Measurements on Ag2Se (P212121) find a formation enthalpy of -38 kJ/mol (298 K).
Task: estimate the rSCAN result for Ag₂Se (No. 225) (remark: doubtful: it includes the strain energy of another functional's geometry).
Answer: formation energy -0.07 eV/atom